Relaxed structures from a DFT study of Ge at the Σ13 (31-40)[0001] symmetric tilt grain boundary in hcp Ru

They can include metastable forms and reference structures, such as a clean host or a free molecule. Learned potentials proposed many of the starting structures, and made any amorphous part.

A periodic cell (GeRu143), relaxed in r2SCAN with the first 24 atoms held:
144
Lattice="8.5247 0 0 4.2623 9.7498 0 0 0 23.9904" pbc="T T T"
Ru 3.197 2.252 0.565
Ru 7.459 2.252 0.565
Ru 5.328 8.077 0.669
Ru 9.591 8.077 0.669
Ru 7.459 9.561 0.87
Ru 11.722 9.561 0.87
Ru 5.328 5.434 0.982
Ru 9.591 5.434 0.982
Ru 3.197 6.902 1.822
Ru 7.459 6.902 1.822
Ru 5.328 2.799 1.96
Ru 9.591 2.799 1.96
Ru 5.328 7.674 22.031
Ru 9.591 7.674 22.031
Ru 3.197 2.027 22.169
Ru 7.459 2.027 22.169
Ru 1.066 0.559 23.008
Ru 5.328 0.559 23.008
Ru 3.197 4.686 23.12
Ru 7.459 4.686 23.12
Ru 5.328 3.202 23.321
Ru 9.591 3.202 23.321
Ru 3.197 7.127 23.426
Ru 7.459 7.127 23.426
Ru 3.196 4.31 2.225
Ru 7.46 4.31 2.225
Ru 1.066 0.183 2.484
Ru 5.328 0.183 2.485
Ru 3.197 1.623 3.039
Ru 7.461 1.623 3.039
Ru 5.328 7.269 3.239
Ru 9.591 7.269 3.241
Ru 7.461 8.78 3.582
Ru 11.722 8.78 3.582
Ru 5.328 4.667 3.753
Ru 9.591 4.667 3.756
Ru 3.197 6.13 4.325
Ru 7.461 6.129 4.325
Ru 1.066 2.026 4.534
Ru 5.328 2.027 4.534
Ru 3.194 3.532 4.866
Ru 7.463 3.532 4.866
Ru 5.329 9.165 5.081
Ru 9.592 9.168 5.083
Ru 3.193 0.897 5.629
Ru 7.464 0.897 5.629
Ru 5.328 6.525 5.825
Ru 9.591 6.52 5.83
Ru 7.46 8.033 6.18
Ru 11.723 8.033 6.18
Ru 5.329 3.916 6.373
Ru 9.591 3.905 6.401
Ru 3.198 5.39 6.928
Ru 7.459 5.39 6.928
Ru 5.329 1.283 7.136
Ru 1.067 1.28 7.161
Ru 3.198 2.789 7.474
Ru 7.461 2.789 7.474
Ru 5.329 8.433 7.677
Ru 9.591 8.427 7.679
Ru 3.204 0.137 8.237
Ru 7.454 0.138 8.237
Ru 5.329 5.772 8.431
Ru 9.592 5.761 8.441
Ru 3.196 7.283 8.764
Ru 7.462 7.283 8.763
Ru 5.329 3.205 8.95
Ru 9.591 3.206 8.989
Ru 3.191 4.635 9.55
Ru 7.468 4.636 9.55
Ru 1.068 0.428 9.743
Ru 5.329 0.49 9.768
Ru 3.24 2.003 10.04
Ru 7.418 2.002 10.04
Ru 9.591 7.647 10.174
Ru 5.329 7.658 10.175
Ru 7.501 9.131 11.043
Ru 11.68 9.131 11.043
Ru 5.33 5.039 11.179
Ru 9.591 4.946 11.292
Ru 3.185 6.507 11.339
Ru 7.473 6.508 11.339
Ge 1.066 2.375 11.357
Ru 5.329 2.603 11.404
Ru 3.241 1.702 12.643
Ru 7.418 1.703 12.644
Ru 5.33 7.484 12.553
Ru 9.593 7.527 12.552
Ru 1.067 0.157 12.9
Ru 5.33 0.219 12.877
Ru 3.238 4.39 13.021
Ru 7.421 4.391 13.02
Ru 9.592 2.959 13.698
Ru 5.329 2.89 13.807
Ru 3.196 6.995 13.961
Ru 7.463 6.995 13.96
Ru 5.329 5.476 14.238
Ru 9.591 5.484 14.204
Ru 7.46 9.589 14.484
Ru 11.723 9.589 14.484
Ru 9.591 8.148 15.043
Ru 5.329 8.151 15.031
Ru 3.19 2.496 15.198
Ru 7.468 2.496 15.198
Ru 1.066 1.001 15.522
Ru 5.328 0.998 15.565
Ru 3.194 5.092 15.738
Ru 7.463 5.092 15.739
Ru 5.329 3.614 16.31
Ru 9.591 3.607 16.278
Ru 7.46 7.726 16.525
Ru 11.722 7.727 16.525
Ru 5.328 6.215 16.857
Ru 9.591 6.22 16.861
Ru 3.19 0.591 17.057
Ru 7.467 0.592 17.057
Ru 9.591 8.85 17.613
Ru 5.328 8.851 17.609
Ru 3.194 3.213 17.802
Ru 7.464 3.213 17.801
Ru 1.066 1.71 18.162
Ru 5.328 1.706 18.165
Ru 3.198 5.822 18.368
Ru 7.46 5.823 18.368
Ru 5.329 4.336 18.908
Ru 9.591 4.335 18.9
Ru 7.46 8.449 19.127
Ru 11.723 8.449 19.128
Ru 9.591 6.947 19.457
Ru 5.328 6.951 19.458
Ru 3.196 1.296 19.662
Ru 7.461 1.296 19.662
Ru 5.329 9.572 20.246
Ru 9.591 9.573 20.248
Ru 3.197 3.929 20.407
Ru 7.461 3.929 20.407
Ru 1.066 2.426 20.748
Ru 5.328 2.427 20.751
Ru 3.196 6.524 20.945
Ru 7.461 6.524 20.945
Ru 5.329 5.072 21.507
Ru 9.591 5.072 21.507
Ru 7.46 9.192 21.774
Ru 11.722 9.192 21.774

A periodic cell (GeRu143), relaxed in r2SCAN with the first 24 atoms held:
144
Lattice="8.5247 0 0 4.2623 9.7498 0 0 0 23.9904" pbc="T T T"
Ru 3.197 2.252 0.565
Ru 7.459 2.252 0.565
Ru 5.328 8.077 0.669
Ru 9.591 8.077 0.669
Ru 7.459 9.561 0.87
Ru 11.722 9.561 0.87
Ru 5.328 5.434 0.982
Ru 9.591 5.434 0.982
Ru 3.197 6.902 1.822
Ru 7.459 6.902 1.822
Ru 5.328 2.799 1.96
Ru 9.591 2.799 1.96
Ru 5.328 7.674 22.031
Ru 9.591 7.674 22.031
Ru 3.197 2.027 22.169
Ru 7.459 2.027 22.169
Ru 1.066 0.559 23.008
Ru 5.328 0.559 23.008
Ru 3.197 4.686 23.12
Ru 7.459 4.686 23.12
Ru 5.328 3.202 23.321
Ru 9.591 3.202 23.321
Ru 3.197 7.127 23.426
Ru 7.459 7.127 23.426
Ru 3.198 4.312 2.214
Ru 7.459 4.312 2.215
Ru 1.066 0.19 2.481
Ru 5.329 0.189 2.482
Ru 3.198 1.633 3.038
Ru 7.46 1.633 3.038
Ru 5.328 7.28 3.235
Ru 9.591 7.281 3.237
Ru 7.46 8.79 3.575
Ru 11.722 8.79 3.575
Ru 5.329 4.679 3.744
Ru 9.591 4.68 3.737
Ru 3.197 6.147 4.325
Ru 7.46 6.147 4.325
Ru 1.066 2.045 4.527
Ru 5.329 2.046 4.529
Ru 3.197 3.549 4.859
Ru 7.461 3.549 4.858
Ru 5.329 9.184 5.071
Ru 9.592 9.183 5.072
Ru 3.197 0.915 5.618
Ru 7.46 0.915 5.618
Ru 9.592 6.548 5.83
Ru 5.328 6.551 5.822
Ru 7.456 8.055 6.176
Ru 11.727 8.055 6.176
Ru 5.33 3.94 6.373
Ru 9.591 3.946 6.371
Ru 3.202 5.42 6.92
Ru 7.455 5.42 6.92
Ru 1.067 1.315 7.131
Ru 5.329 1.308 7.131
Ru 3.199 2.81 7.455
Ru 7.459 2.809 7.455
Ru 5.329 8.462 7.68
Ru 9.592 8.457 7.667
Ru 3.198 0.174 8.244
Ru 7.46 0.174 8.244
Ru 5.329 5.807 8.428
Ru 9.592 5.819 8.406
Ru 3.204 7.322 8.754
Ru 7.455 7.322 8.752
Ru 9.591 3.204 8.918
Ru 5.329 3.213 8.953
Ru 3.211 4.661 9.557
Ru 7.447 4.662 9.555
Ru 5.33 0.544 9.769
Ru 1.067 0.558 9.78
Ru 3.205 2.045 10.021
Ru 7.454 2.046 10.021
Ru 5.33 7.709 10.171
Ru 9.592 7.738 10.16
Ru 7.459 9.207 11.017
Ru 11.726 9.208 11.015
Ru 5.33 5.103 11.184
Ge 9.592 5.139 11.211
Ru 3.206 6.575 11.343
Ru 7.454 6.574 11.343
Ru 5.33 2.625 11.42
Ru 9.593 2.692 11.408
Ru 5.33 7.53 12.566
Ru 9.592 7.558 12.558
Ru 3.197 1.695 12.664
Ru 7.463 1.696 12.663
Ru 1.067 0.247 12.825
Ru 5.33 0.235 12.862
Ru 3.201 4.311 12.95
Ru 7.458 4.312 12.95
Ru 5.33 2.872 13.815
Ru 9.592 2.877 13.818
Ru 3.198 6.968 13.962
Ru 7.463 6.968 13.962
Ru 5.33 5.459 14.209
Ru 9.592 5.469 14.259
Ru 7.459 9.573 14.467
Ru 11.725 9.573 14.467
Ru 5.33 8.127 15.038
Ru 9.592 8.125 15.048
Ru 3.198 2.475 15.236
Ru 7.461 2.476 15.235
Ru 1.067 0.975 15.565
Ru 5.33 0.973 15.57
Ru 3.205 5.08 15.746
Ru 7.454 5.08 15.746
Ru 5.329 3.608 16.318
Ru 9.593 3.61 16.319
Ru 7.458 7.714 16.532
Ru 11.726 7.714 16.532
Ru 5.329 6.21 16.857
Ru 9.591 6.209 16.854
Ru 3.198 0.571 17.069
Ru 7.46 0.571 17.069
Ru 5.329 8.838 17.622
Ru 9.592 8.838 17.623
Ru 3.198 3.2 17.816
Ru 7.461 3.2 17.816
Ru 1.067 1.694 18.172
Ru 5.329 1.695 18.172
Ru 3.199 5.81 18.367
Ru 7.46 5.81 18.366
Ru 5.33 4.325 18.917
Ru 9.592 4.324 18.917
Ru 7.46 8.438 19.132
Ru 11.723 8.439 19.132
Ru 5.329 6.936 19.461
Ru 9.591 6.936 19.461
Ru 3.197 1.286 19.668
Ru 7.461 1.286 19.668
Ru 5.329 9.566 20.249
Ru 9.592 9.566 20.249
Ru 3.198 3.925 20.416
Ru 7.461 3.925 20.416
Ru 1.066 2.42 20.754
Ru 5.329 2.42 20.754
Ru 3.198 6.518 20.95
Ru 7.46 6.518 20.95
Ru 5.329 5.071 21.509
Ru 9.591 5.072 21.511
Ru 7.46 9.19 21.776
Ru 11.722 9.19 21.776

A periodic cell (GeRu143), relaxed in r2SCAN with the first 24 atoms held:
144
Lattice="8.5247 0 0 4.2623 9.7498 0 0 0 23.9904" pbc="T T T"
Ru 3.197 2.252 0.565
Ru 7.459 2.252 0.565
Ru 5.328 8.077 0.669
Ru 9.591 8.077 0.669
Ru 7.459 9.561 0.87
Ru 11.722 9.561 0.87
Ru 5.328 5.434 0.982
Ru 9.591 5.434 0.982
Ru 3.197 6.902 1.822
Ru 7.459 6.902 1.822
Ru 5.328 2.799 1.96
Ru 9.591 2.799 1.96
Ru 5.328 7.674 22.031
Ru 9.591 7.674 22.031
Ru 3.197 2.027 22.169
Ru 7.459 2.027 22.169
Ru 1.066 0.559 23.008
Ru 5.328 0.559 23.008
Ru 3.197 4.686 23.12
Ru 7.459 4.686 23.12
Ru 5.328 3.202 23.321
Ru 9.591 3.202 23.321
Ru 3.197 7.127 23.426
Ru 7.459 7.127 23.426
Ru 3.197 4.312 2.218
Ru 7.459 4.313 2.217
Ru 1.066 0.19 2.483
Ru 5.328 0.191 2.484
Ru 3.197 1.636 3.044
Ru 7.46 1.636 3.045
Ru 5.328 7.284 3.238
Ru 9.591 7.284 3.236
Ru 7.461 8.791 3.579
Ru 11.722 8.791 3.579
Ru 5.329 4.68 3.747
Ru 9.591 4.681 3.743
Ru 3.196 6.149 4.324
Ru 7.461 6.149 4.324
Ru 1.066 2.05 4.537
Ru 5.328 2.048 4.534
Ru 3.196 3.552 4.866
Ru 7.462 3.551 4.866
Ru 5.329 9.189 5.078
Ru 9.592 9.181 5.087
Ru 3.197 0.915 5.626
Ru 7.46 0.915 5.626
Ru 5.329 6.553 5.823
Ru 9.591 6.557 5.83
Ru 7.46 8.061 6.179
Ru 11.724 8.061 6.179
Ru 5.329 3.947 6.378
Ru 9.591 3.963 6.394
Ru 3.197 5.425 6.918
Ru 7.46 5.425 6.918
Ru 1.066 1.294 7.139
Ru 5.329 1.297 7.141
Ru 3.199 2.806 7.462
Ru 7.459 2.806 7.463
Ru 5.33 8.464 7.678
Ru 9.592 8.474 7.671
Ru 3.192 0.176 8.267
Ru 7.466 0.175 8.268
Ru 5.329 5.798 8.409
Ru 9.592 5.766 8.414
Ru 3.224 7.306 8.779
Ru 7.435 7.306 8.78
Ru 5.329 3.2 8.957
Ru 9.591 3.205 8.955
Ru 3.213 4.66 9.501
Ru 7.445 4.661 9.501
Ru 1.068 0.572 9.803
Ru 5.329 0.565 9.794
Ru 3.197 2.063 10.043
Ru 7.463 2.063 10.043
Ge 9.592 7.807 10.109
Ru 5.329 7.713 10.173
Ru 9.592 5.072 11.082
Ru 7.407 9.199 11.09
Ru 11.775 9.201 11.081
Ru 5.33 5.06 11.159
Ru 3.252 6.523 11.303
Ru 7.407 6.523 11.303
Ru 5.33 2.624 11.441
Ru 9.593 2.657 11.438
Ru 9.592 7.49 12.484
Ru 5.33 7.519 12.557
Ru 3.196 1.699 12.671
Ru 7.464 1.7 12.671
Ru 1.067 0.234 12.857
Ru 5.331 0.203 12.874
Ru 3.203 4.325 12.993
Ru 7.454 4.325 12.992
Ru 5.328 2.858 13.823
Ru 9.591 2.861 13.826
Ru 3.199 6.966 13.929
Ru 7.46 6.965 13.929
Ru 5.329 5.456 14.206
Ru 9.591 5.461 14.185
Ru 7.456 9.564 14.456
Ru 11.726 9.565 14.457
Ru 5.329 8.112 15.03
Ru 9.591 8.107 14.998
Ru 3.196 2.466 15.235
Ru 7.461 2.467 15.235
Ru 1.066 0.959 15.569
Ru 5.329 0.953 15.562
Ru 3.193 5.078 15.726
Ru 7.464 5.078 15.726
Ru 5.329 3.605 16.313
Ru 9.591 3.604 16.315
Ru 7.463 7.703 16.515
Ru 11.72 7.703 16.515
Ru 5.328 6.203 16.85
Ru 9.59 6.204 16.849
Ru 3.199 0.561 17.066
Ru 7.457 0.562 17.067
Ru 5.329 8.83 17.612
Ru 9.591 8.828 17.605
Ru 3.198 3.197 17.812
Ru 7.459 3.196 17.812
Ru 1.066 1.689 18.168
Ru 5.328 1.688 18.168
Ru 3.197 5.807 18.362
Ru 7.46 5.807 18.363
Ru 5.329 4.321 18.914
Ru 9.591 4.322 18.912
Ru 7.461 8.433 19.122
Ru 11.722 8.433 19.123
Ru 5.328 6.933 19.455
Ru 9.591 6.932 19.453
Ru 3.197 1.283 19.665
Ru 7.46 1.283 19.665
Ru 5.329 9.562 20.244
Ru 9.591 9.563 20.243
Ru 3.197 3.923 20.413
Ru 7.46 3.923 20.413
Ru 1.066 2.417 20.753
Ru 5.329 2.417 20.752
Ru 3.197 6.517 20.947
Ru 7.46 6.517 20.946
Ru 5.328 5.07 21.508
Ru 9.591 5.07 21.508
Ru 7.46 9.189 21.773
Ru 11.722 9.189 21.773

A periodic cell (GeRu143), relaxed in r2SCAN with the first 24 atoms held:
144
Lattice="8.5247 0 0 4.2623 9.7498 0 0 0 23.9904" pbc="T T T"
Ru 3.197 2.252 0.565
Ru 7.459 2.252 0.565
Ru 5.328 8.077 0.669
Ru 9.591 8.077 0.669
Ru 7.459 9.561 0.87
Ru 11.722 9.561 0.87
Ru 5.328 5.434 0.982
Ru 9.591 5.434 0.982
Ru 3.197 6.902 1.822
Ru 7.459 6.902 1.822
Ru 5.328 2.799 1.96
Ru 9.591 2.799 1.96
Ru 5.328 7.674 22.031
Ru 9.591 7.674 22.031
Ru 3.197 2.027 22.169
Ru 7.459 2.027 22.169
Ru 1.066 0.559 23.008
Ru 5.328 0.559 23.008
Ru 3.197 4.686 23.12
Ru 7.459 4.686 23.12
Ru 5.328 3.202 23.321
Ru 9.591 3.202 23.321
Ru 3.197 7.127 23.426
Ru 7.459 7.127 23.426
Ru 3.197 4.314 2.21
Ru 7.459 4.313 2.213
Ru 1.066 0.189 2.48
Ru 5.328 0.189 2.48
Ru 3.197 1.628 3.037
Ru 7.46 1.633 3.038
Ru 5.328 7.281 3.233
Ru 9.592 7.282 3.233
Ru 7.46 8.791 3.574
Ru 11.722 8.793 3.575
Ru 5.331 4.679 3.743
Ru 9.588 4.678 3.743
Ru 3.197 6.145 4.332
Ru 7.459 6.148 4.321
Ru 1.063 2.045 4.529
Ru 5.332 2.045 4.528
Ru 3.197 3.547 4.856
Ru 7.46 3.546 4.865
Ru 5.331 9.188 5.078
Ru 9.59 9.188 5.077
Ru 3.198 0.925 5.633
Ru 7.459 0.916 5.622
Ru 5.329 6.552 5.815
Ru 9.59 6.553 5.816
Ru 7.461 8.055 6.176
Ru 11.723 8.054 6.177
Ru 5.333 3.94 6.366
Ru 9.586 3.941 6.366
Ru 3.198 5.422 6.875
Ru 7.46 5.425 6.906
Ru 1.064 1.304 7.132
Ru 5.331 1.304 7.133
Ru 3.198 2.801 7.437
Ru 7.46 2.813 7.465
Ru 5.33 8.457 7.676
Ru 9.59 8.457 7.677
Ru 3.198 0.171 8.251
Ru 7.46 0.157 8.253
Ru 5.355 5.802 8.411
Ru 9.565 5.802 8.41
Ru 7.46 7.323 8.763
Ru 11.723 7.326 8.762
Ru 5.349 3.226 8.957
Ru 9.571 3.225 8.958
Ge 3.197 4.633 9.546
Ru 7.461 4.663 9.522
Ru 1.058 0.527 9.78
Ru 5.338 0.528 9.78
Ru 3.198 2.029 10.023
Ru 7.46 2.055 10.047
Ru 5.339 7.687 10.169
Ru 9.584 7.687 10.169
Ru 11.722 9.135 11.043
Ru 7.461 9.184 10.99
Ru 5.402 5.036 11.202
Ru 9.519 5.035 11.201
Ru 3.197 6.446 11.3
Ru 7.46 6.54 11.344
Ru 5.301 2.589 11.424
Ru 9.622 2.588 11.424
Ru 5.305 7.505 12.554
Ru 9.614 7.504 12.555
Ru 3.198 1.673 12.674
Ru 7.46 1.687 12.65
Ru 1.069 0.202 12.864
Ru 5.327 0.202 12.865
Ru 3.197 4.314 13.043
Ru 7.459 4.343 13.048
Ru 5.335 2.85 13.817
Ru 9.584 2.849 13.817
Ru 3.198 6.959 13.948
Ru 7.46 6.978 13.953
Ru 5.332 5.453 14.223
Ru 9.587 5.453 14.223
Ru 7.46 9.569 14.485
Ru 11.722 9.571 14.47
Ru 5.329 8.118 15.038
Ru 9.592 8.118 15.038
Ru 3.198 2.463 15.235
Ru 7.46 2.47 15.228
Ru 1.063 0.964 15.574
Ru 5.331 0.964 15.574
Ru 3.197 5.071 15.739
Ru 7.46 5.081 15.745
Ru 5.329 3.601 16.318
Ru 9.591 3.601 16.318
Ru 7.46 7.7 16.53
Ru 11.722 7.702 16.523
Ru 5.326 6.202 16.862
Ru 9.592 6.202 16.862
Ru 3.197 0.562 17.077
Ru 7.459 0.562 17.075
Ru 5.327 8.827 17.618
Ru 9.592 8.827 17.617
Ru 3.198 3.194 17.816
Ru 7.46 3.196 17.814
Ru 1.066 1.688 18.174
Ru 5.329 1.688 18.174
Ru 3.198 5.807 18.372
Ru 7.46 5.806 18.372
Ru 5.329 4.322 18.916
Ru 9.592 4.322 18.916
Ru 7.46 8.436 19.131
Ru 11.722 8.435 19.13
Ru 5.329 6.933 19.462
Ru 9.591 6.933 19.462
Ru 3.197 1.284 19.669
Ru 7.46 1.284 19.669
Ru 5.329 9.564 20.249
Ru 9.591 9.565 20.249
Ru 3.198 3.923 20.415
Ru 7.46 3.923 20.415
Ru 1.066 2.418 20.755
Ru 5.329 2.417 20.755
Ru 3.197 6.516 20.952
Ru 7.46 6.516 20.952
Ru 5.328 5.069 21.511
Ru 9.591 5.069 21.511
Ru 7.46 9.19 21.777
Ru 11.722 9.189 21.777

A periodic cell (GeRu143), relaxed in r2SCAN with the first 24 atoms held:
144
Lattice="8.5247 0 0 4.2623 9.7498 0 0 0 23.9904" pbc="T T T"
Ru 3.197 2.252 0.565
Ru 7.459 2.252 0.565
Ru 5.328 8.077 0.669
Ru 9.591 8.077 0.669
Ru 7.459 9.561 0.87
Ru 11.722 9.561 0.87
Ru 5.328 5.434 0.982
Ru 9.591 5.434 0.982
Ru 3.197 6.902 1.822
Ru 7.459 6.902 1.822
Ru 5.328 2.799 1.96
Ru 9.591 2.799 1.96
Ru 5.328 7.674 22.031
Ru 9.591 7.674 22.031
Ru 3.197 2.027 22.169
Ru 7.459 2.027 22.169
Ru 1.066 0.559 23.008
Ru 5.328 0.559 23.008
Ru 3.197 4.686 23.12
Ru 7.459 4.686 23.12
Ru 5.328 3.202 23.321
Ru 9.591 3.202 23.321
Ru 3.197 7.127 23.426
Ru 7.459 7.127 23.426
Ru 3.197 4.313 2.221
Ru 7.459 4.312 2.218
Ru 1.065 0.191 2.483
Ru 5.329 0.191 2.482
Ru 3.197 1.638 3.043
Ru 7.46 1.637 3.043
Ru 5.329 7.287 3.236
Ru 9.591 7.286 3.236
Ru 7.46 8.794 3.575
Ru 11.722 8.792 3.582
Ru 5.328 4.682 3.746
Ru 9.592 4.682 3.746
Ru 3.198 6.152 4.321
Ru 7.46 6.151 4.321
Ru 1.067 2.051 4.534
Ru 5.328 2.052 4.534
Ru 3.197 3.552 4.863
Ru 7.46 3.552 4.863
Ru 5.328 9.189 5.078
Ru 9.592 9.19 5.078
Ru 3.197 0.924 5.624
Ru 7.46 0.922 5.622
Ru 5.327 6.556 5.819
Ru 9.591 6.555 5.819
Ru 7.46 8.062 6.171
Ru 11.723 8.061 6.195
Ru 5.329 3.946 6.376
Ru 9.591 3.946 6.376
Ru 3.198 5.437 6.929
Ru 7.46 5.427 6.918
Ru 1.064 1.311 7.138
Ru 5.331 1.311 7.137
Ru 3.198 2.829 7.488
Ru 7.46 2.821 7.47
Ru 5.326 8.465 7.669
Ru 9.593 8.466 7.668
Ru 3.198 0.183 8.25
Ru 7.46 0.171 8.266
Ru 5.339 5.823 8.426
Ru 9.582 5.823 8.425
Ru 7.46 7.336 8.736
Ru 11.723 7.326 8.781
Ru 5.335 3.228 8.96
Ru 9.586 3.228 8.96
Ru 3.199 4.674 9.476
Ru 7.461 4.66 9.507
Ru 1.067 0.547 9.784
Ru 5.329 0.547 9.784
Ru 3.198 2.05 10.035
Ru 7.46 2.048 10.044
Ru 5.388 7.72 10.166
Ru 9.533 7.72 10.165
Ru 7.46 9.204 11.033
Ru 9.577 5.05 11.11
Ru 5.345 5.05 11.11
Ru 11.723 9.223 11.068
Ge 3.199 6.487 11.348
Ru 7.461 6.542 11.323
Ru 5.307 2.615 11.432
Ru 9.613 2.615 11.433
Ru 5.361 7.487 12.552
Ru 9.561 7.485 12.552
Ru 3.198 1.661 12.673
Ru 7.46 1.69 12.66
Ru 1.063 0.199 12.863
Ru 5.333 0.199 12.863
Ru 3.199 4.278 13.031
Ru 7.46 4.319 12.995
Ru 5.341 2.836 13.822
Ru 9.579 2.837 13.823
Ru 3.198 6.952 13.92
Ru 7.461 6.974 13.952
Ru 5.336 5.435 14.208
Ru 9.584 5.435 14.208
Ru 7.46 9.559 14.482
Ru 11.723 9.57 14.469
Ru 5.321 8.111 15.029
Ru 9.6 8.111 15.029
Ru 3.198 2.462 15.226
Ru 7.46 2.46 15.236
Ru 1.065 0.952 15.575
Ru 5.33 0.952 15.575
Ru 3.198 5.073 15.725
Ru 7.46 5.075 15.734
Ru 5.33 3.599 16.315
Ru 9.59 3.599 16.315
Ru 7.46 7.696 16.524
Ru 11.723 7.696 16.504
Ru 5.326 6.195 16.852
Ru 9.593 6.195 16.852
Ru 3.197 0.558 17.073
Ru 7.46 0.558 17.075
Ru 5.328 8.822 17.615
Ru 9.591 8.823 17.614
Ru 3.198 3.19 17.812
Ru 7.46 3.191 17.814
Ru 1.067 1.685 18.171
Ru 5.328 1.685 18.171
Ru 3.198 5.804 18.366
Ru 7.46 5.801 18.366
Ru 5.329 4.318 18.913
Ru 9.592 4.318 18.913
Ru 7.46 8.43 19.13
Ru 11.722 8.43 19.125
Ru 5.329 6.929 19.457
Ru 9.591 6.929 19.457
Ru 3.197 1.282 19.667
Ru 7.46 1.28 19.667
Ru 5.329 9.56 20.245
Ru 9.592 9.56 20.245
Ru 3.198 3.921 20.412
Ru 7.46 3.921 20.414
Ru 1.066 2.416 20.754
Ru 5.329 2.416 20.753
Ru 3.197 6.515 20.947
Ru 7.46 6.515 20.949
Ru 5.328 5.068 21.508
Ru 9.591 5.068 21.508
Ru 7.46 9.189 21.774
Ru 11.722 9.189 21.776

A periodic cell (GeRu143), relaxed in r2SCAN with the first 24 atoms held:
144
Lattice="8.5247 0 0 4.2623 9.7498 0 0 0 23.9904" pbc="T T T"
Ru 3.197 2.252 0.565
Ru 7.459 2.252 0.565
Ru 5.328 8.077 0.669
Ru 9.591 8.077 0.669
Ru 7.459 9.561 0.87
Ru 11.722 9.561 0.87
Ru 5.328 5.434 0.982
Ru 9.591 5.434 0.982
Ru 3.197 6.902 1.822
Ru 7.459 6.902 1.822
Ru 5.328 2.799 1.96
Ru 9.591 2.799 1.96
Ru 5.328 7.674 22.031
Ru 9.591 7.674 22.031
Ru 3.197 2.027 22.169
Ru 7.459 2.027 22.169
Ru 1.066 0.559 23.008
Ru 5.328 0.559 23.008
Ru 3.197 4.686 23.12
Ru 7.459 4.686 23.12
Ru 5.328 3.202 23.321
Ru 9.591 3.202 23.321
Ru 3.197 7.127 23.426
Ru 7.459 7.127 23.426
Ru 3.197 4.314 2.215
Ru 7.459 4.313 2.216
Ru 1.067 0.195 2.478
Ru 5.327 0.196 2.478
Ru 3.197 1.64 3.04
Ru 7.46 1.641 3.04
Ru 5.327 7.291 3.233
Ru 9.592 7.291 3.233
Ru 7.46 8.798 3.571
Ru 11.722 8.8 3.567
Ru 5.329 4.687 3.74
Ru 9.591 4.687 3.74
Ru 3.197 6.153 4.316
Ru 7.46 6.156 4.318
Ru 1.067 2.057 4.527
Ru 5.328 2.058 4.527
Ru 3.197 3.56 4.859
Ru 7.46 3.562 4.858
Ru 5.333 9.196 5.07
Ru 9.588 9.196 5.07
Ru 3.197 0.934 5.618
Ru 7.46 0.931 5.624
Ru 5.33 6.562 5.812
Ru 9.588 6.561 5.813
Ru 7.46 8.064 6.168
Ru 11.723 8.07 6.164
Ru 5.327 3.956 6.373
Ru 9.594 3.957 6.373
Ru 3.198 5.444 6.926
Ru 7.46 5.434 6.915
Ru 1.069 1.33 7.127
Ru 5.327 1.331 7.127
Ru 3.198 2.832 7.466
Ru 7.46 2.831 7.46
Ru 5.34 8.477 7.658
Ru 9.58 8.477 7.657
Ru 3.198 0.2 8.244
Ru 7.46 0.19 8.181
Ru 5.332 5.831 8.416
Ru 9.589 5.83 8.416
Ru 11.723 7.335 8.717
Ru 7.461 7.335 8.758
Ru 5.326 3.247 8.959
Ru 9.594 3.247 8.958
Ru 3.198 4.704 9.523
Ru 7.461 4.67 9.522
Ru 1.082 0.544 9.762
Ru 5.313 0.544 9.761
Ru 3.198 2.085 10.042
Ru 7.461 2.075 10.025
Ru 5.363 7.745 10.169
Ru 9.56 7.745 10.17
Ru 7.462 9.204 10.986
Ru 5.319 5.07 11.128
Ru 9.602 5.07 11.129
Ge 11.723 9.228 11.079
Ru 7.46 6.534 11.337
Ru 3.198 6.614 11.32
Ru 5.335 2.62 11.431
Ru 9.589 2.62 11.431
Ru 5.351 7.47 12.579
Ru 9.568 7.47 12.579
Ru 7.461 1.617 12.669
Ru 3.199 1.66 12.665
Ru 1.1 0.125 12.89
Ru 5.298 0.126 12.888
Ru 3.197 4.305 12.967
Ru 7.459 4.285 12.973
Ru 5.325 2.831 13.816
Ru 9.596 2.832 13.816
Ru 3.198 6.934 13.958
Ru 7.46 6.925 13.966
Ru 5.326 5.41 14.219
Ru 9.594 5.409 14.219
Ru 7.46 9.54 14.507
Ru 11.723 9.539 14.514
Ru 5.33 8.094 15.048
Ru 9.59 8.094 15.048
Ru 3.198 2.45 15.23
Ru 7.46 2.449 15.228
Ru 1.065 0.945 15.578
Ru 5.331 0.945 15.578
Ru 7.46 5.047 15.746
Ru 3.197 5.054 15.747
Ru 5.329 3.58 16.319
Ru 9.591 3.58 16.319
Ru 7.46 7.684 16.535
Ru 11.722 7.682 16.536
Ru 5.329 6.178 16.865
Ru 9.589 6.177 16.864
Ru 7.459 0.546 17.08
Ru 3.197 0.55 17.078
Ru 5.33 8.814 17.623
Ru 9.59 8.814 17.624
Ru 3.197 3.18 17.817
Ru 7.46 3.18 17.817
Ru 1.066 1.675 18.178
Ru 5.329 1.675 18.177
Ru 3.198 5.789 18.374
Ru 7.46 5.789 18.375
Ru 5.33 4.308 18.916
Ru 9.591 4.309 18.916
Ru 7.46 8.423 19.135
Ru 11.723 8.424 19.134
Ru 5.329 6.919 19.462
Ru 9.591 6.92 19.462
Ru 3.198 1.273 19.674
Ru 7.46 1.274 19.674
Ru 5.329 9.556 20.249
Ru 9.592 9.556 20.249
Ru 3.198 3.916 20.415
Ru 7.46 3.916 20.414
Ru 1.067 2.409 20.757
Ru 5.328 2.409 20.757
Ru 3.197 6.509 20.953
Ru 7.459 6.51 20.953
Ru 5.329 5.066 21.511
Ru 9.591 5.065 21.511
Ru 7.46 9.188 21.775
Ru 11.722 9.187 21.776
